Calculated properties

We ran r2SCAN on the Bi$_{7}$Al$_{8}$MoB$_{16}$O$_{48}$(111) surface [No. 5] (remark: perhaps lowered by a distortion) and found that its surface energy is 0.89 J m-2.
When GaZnAsS [No. 160] is calculated with HSE06+D3, the ΔE$_{f}$ is -0.65 eV/atom.